DFT results

With LAK on r²SCAN geometries, we obtain for an In atom (bonded to 6 O; 3.67 Å from the defect) at an O vacancy holding one H (charge +1; as H on metal; the missing O was bonded to 1 In, 1 Ga and 1 Zn; nearest metals Ga at 1.7 Å, Zn at 2.1 Å, In at 2.1 Å, In at 3.6 Å and In at 3.8 Å) in amorphous indium gallium zinc oxide with an atomic ratio of In:Ga:Zn = 2:1:1 (remark: such values missed their lab check, which had only other elements; a learned potential made the glass) a ¹¹⁵In quadrupole coupling C_Q (eQV_zz/h) of -109 MHz.
Calculations on gaseous RuOCl2 (name: dichlorooxoruthenium) with B2GP-PLYP-D3(BJ)//ωB97X-D3(BJ) (remark: a ground state's spin is unsure) yield an electronic energy difference (triplet minus singlet) of 0.28 eV.
With r²SCAN on r²SCAN+rVV10 geometries, we obtain for a free-standing (110) film of 6 cation layers cut from tetragonal (P42/nmc) ZrO2 (indexed on a 3.6 × 3.6 × 5.2 Å cell, in-plane lattice relaxed, with areas as cut, bare) (remark: not checked against measurements) a specific surface energy (mean of both faces) of 1.81 J m⁻², a ΔE_tot w.r.t. the bulk P21/c phase of 577.7 meV per cation, a ΔE_bulk of the parent phase relative to the m-phase (P21/c) of 79.8 meV per cation and an absolute difference in E_vac between the top and bottom surfaces of 0.01 eV.
Calculations on IGZO [R3m] (ordered structure model) with HSE06 hybrid DFT yield a minimum principal value of the onsite force-constant tensor Φ_ii of the zinc atom of 10.7 eV/Å², an on-site force constant of Zn along the intermediate principal axis of 10.7 eV/Å² and a largest eigenvalue of the on-site force-constant matrix of Zn of 11.0 eV/Å².